Calculated properties

gallium zinc oxide (amorphous, 1 Ga per 5 Zn), O atom (of a hydroxyl; neighbours Zn at 1.97 Å (which has 4 O), Zn at 2.04 Å (4 O), Zn at 2.12 Å (5 O); H at 0.987 Å; 0.99 Å from the defect) at interstitial H (charge +1; as a hydroxyl; nearest metals Zn at 2.4 Å, Zn at 2.4 Å, Zn at 2.5 Å, Zn at 2.5 Å and Zn at 2.7 Å) by r2SCAN with a full core hole (remark: such values missed their lab check; a learned potential made the glass) -> O K-edge absorption onset shift relative to the same atom without the defect 1.73 eV, O K-edge XAS spectral centroid relative to that of the same atom in the absence of the defect 0.62 eV
indium zinc oxide (amorphous, 2 In per 1 Zn), O atom (of a hydroxyl; neighbours Zn at 2.05 Å (which has 5 O), In at 2.20 Å (6 O); H at 0.969 Å; 0.97 Å from the defect) at interstitial H (charge +1; as a hydroxyl; nearest metals Zn at 2.4 Å, In at 2.6 Å, In at 2.8 Å, In at 2.8 Å and In at 3.4 Å) by r2SCAN with half a core hole (remark: such values missed their lab check; a learned potential made the glass; includes a lasting rearrangement of the glass) -> O K-edge absorption onset shift relative to the same atom without the defect 1.73 eV, O K-edge XAS spectral centroid relative to that of the same atom in the absence of the defect 1.59 eV
a-In–Ga–Zn–O with cation ratio In:Ga:Zn = 2:1:3, O atom (neighbours In at 2.16 Å (which has 6 O), In at 2.17 Å (6 O), In at 2.19 Å (5 O), In at 2.20 Å (5 O); 2.98 Å from the defect) at an O vacancy (charge +2; the missing O was bonded to 2 In and 2 Zn; nearest metals In at 2.3 Å, In at 2.6 Å, Zn at 2.7 Å, Zn at 3.0 Å and Zn at 3.1 Å) by LAK with a full core hole on r2SCAN geometries (remark: such values missed their lab check; a learned potential made the glass) -> O K-edge absorption onset shift relative to the same atom without the defect -0.27 eV, O K-edge XAS spectral centroid relative to that of the same atom in the absence of the defect 0.02 eV